## Al2InGa3Sb6 (P31m)
PET-OMAD-S (machine-learned potential) results
Hill-averaged shear modulus G_H: 24.70 GPa
modulus of elasticity (Hill average): 63.35 GPa
maximum zone-centre vibrational frequency of the computational cell: 310.0 1/cm
E_mix (ref. InGaSb2 and AlGaSb2, both P3m1): -2.367 meV atom⁻¹
Poisson's ratio (Voigt–Reuss–Hill average): 0.283
empirical-model Hv: 3.729 GPa

## scheelite-type ZrSiO4
DFT-HSE06 results
calculated energy band gap: 5.95 eV
lab value: ZrSiO4 (phase not stated): band gap 6.5 eV

## Li2AgIn (F-43m), neutral Ag vacancy, 32-atom cell, from the pure elements
PET-MAD-S 1.6 (machine-learned potential) results
E_form: 0.95 eV

## CoNiSi4 (R-3m)
DFT-PBEsol results
density of states within about 0.4 eV of the Fermi energy: 0.196 states/eV per atom

## TiMoN2 (P3m1), neutral N-site vacancy (site 2 of 4), 32-atom cell, chemical potentials of the pure elements
DFT-PBEsol results
E_form: 2.23 eV

## SnPbCGe (R3m)
DFT-PBEsol results
density of states within about 0.4 eV of the Fermi energy: 0.403 states/eV per atom

## chalcopyrite-type ZnSnSb2, (110) face, 4.4 Å thin film
HSEsol results
E_vac − E_VBM: 5.25 eV

## Ni2GeSi (P21/m), (010) face, 5.0 Å thin film
DFT (LDA) results
surface formation energy: 2.01 J/m^2

## SnSi5C6 (P3m1), Ga substituting for Si (site 3 of 5), with 20% gallium
DFT-PBE results
a-axis length: 3.202 Å
cell parameter along the c axis: 16.07 Å

## Sr3LaSi8 (R32), As substituting for Si (site 1 of 2), 1/16 substitution
optB88-vdW results
remark: doubtful: it includes the strain energy of another functional's geometry
substitution energy E_sub: -0.26 eV

## rock-salt SnAs (Fm-3m)
DFT-r2SCAN results
remark: doubtful
density of states within about 0.4 eV of the Fermi energy: 0.336 states/eV per atom

## CaZrNb2O8 (C2), neutral Nb vacancy (site 1 of 2), 24-atom cell, from the pure elements
MS2 results
remark: doubtful: it includes the strain energy of another functional's geometry
E_form: 14.45 eV

## Ruddlesden–Popper Sr4Ti3O10, N substituting for O (site 1 of 4), with 5% nitrogen
PBE+U results
remark: doubtful
total spin magnetic moment of the cell: 1 μ_B
maximum local spin moment: 0.558 μ_B

## Zn3CdS2Se2 (Pm)
Stillinger-Weber (force field) results
cell volume per atom: 22.5 Å³/atom

## Mg4ZnO5 (C2/m), As substituting for O (next to 5 Mg and 1 Zn), 1/15 substitution
SevenNet-l3i5+D3(BJ) (machine-learned potential) results
substitution energy E_sub: 8.25 eV

## Ti2CSi (Pmc21), (010) face, 4.7 Å thin film
RPBE results
work function Φ: 4.26 eV

## 1T-HfSe2
DFT (LDA) results
cell volume per atom: 23.3 Å³/atom

## PdNiGeSi (Pmc21), (010) face, 18.2 Å thin film
DFT-PBE results
work function Φ: 4.29 eV

## HfSiC2 (R3m), neutral Hf-on-Si antisite defect, (0001) biaxial strain ε = +2.25% (indexed on the ordered crystal's axes), 28 atoms per cell, elemental reference states
SevenNet-0 (machine-learned potential) results
E_form: -0.63 eV

## MgCdZn2S4 (R3m)
DFT-PBEsol results
Debye characteristic temperature from elastic data: 297.3 K

## Pb2MoWO8 (I-4)
DFT-PBE results
cell volume per atom: 15.6 Å³/atom

## MgCdSSe (R3m), (11-20) face, 4.2 Å thin film
DFT-PBEsol results
surface formation energy: 0.40 J/m^2

## chalcopyrite AgInS2, neutral In-on-Ag antisite defect, periodic cell with 32 atoms
DFT-r2SCAN results
calculated largest spacing between adjacent energy levels near the Fermi level: 0.428 eV
calculated E_gap (HOMO-LUMO): 0.000 eV
lab value: undoped AgInS2 (chalcopyrite, I-42d): band gap 1.9 eV (direct, at unspecified low temperature, electroreflectance)

## Ba2HfPbO6 (P4/mmm)
DFT-PBEsol results
cell volume per atom: 15.0 Å³/atom

## WMoS3Se (Cm), 2D form, number of layers: 1
DFT (LDA) results
remark: doubtful
hole effective mass (harmonic mean over directions): 0.506 mₑ

## SnGeSi10 (Cm), neutral Si-site vacancy (site 2 of 6), 36-atom cell, chemical potentials of the pure elements
MACE-MPA-0 (machine-learned potential) results
E_form: 1.79 eV

## Co3InPbS2 (R-3m), Zn substituting for In, 1 in 4
DFT (LDA) results
calculated E_gap (HOMO-LUMO): 0.000 eV

## MoSi2-type Hf2Cu (I4/mmm), Sc substituting for Hf, 1 in 18
DFT-PBE results
a-axis length: 3.177 Å
cell parameter along the c axis: 11.18 Å
mean dopant-site bond length (CN = 12): 3.045 Å
relative change in mean atomic volume: 0.041 %

## GeSi3C3Sn (Pmm2)
DFT-r2SCAN results
calculated energy band gap: 0.00 eV

## Mg3Zn5O8 (Cm), neutral O-site vacancy (site 4 of 6), periodic cell with 32 atoms
DFT-r2SCAN results
mean outward relaxation of the nearest neighbours around the defect: -0.186 Å
maximum host-atom displacement: 0.221 Å

## Sr2PbAl3Ge3H3 (R3)
DFT-r2SCAN results
crystallographic density D_x: 4.838 g/cm³
⟨d_NN⟩: 2.110 Å
a-axis length: 7.315 Å
cell parameter along the c axis: 15.20 Å
avg. distance from Sr to its 3 NNs: 2.481 Å
avg. distance from Pb to its 3 NNs: 2.628 Å

## AlHfZrNbO8 (I-4)
DFT-PBEsol results
m_e*: 1.33 mₑ